Formula, Space group, Case, Functional, Remark, Initial-state Sr 3d binding-energy shift from the perfect crystal (mean over 8 atoms 3.4 Å from the defect's centre) [eV], Initial-state Ti 2p binding-energy shift from the perfect crystal (one atom 3.9 Å from the defect's centre) [eV], Initial-state Ti 2p binding-energy shift from the perfect crystal (one atom 4.0 Å from the defect's centre) [eV]
tetragonal TiSrO3, I4/mcm, "Hf-for-Ti substitution, charge state 0", r²SCAN, "such values missed their lab check, which had only other elements", 0.05, -0.04, -0.05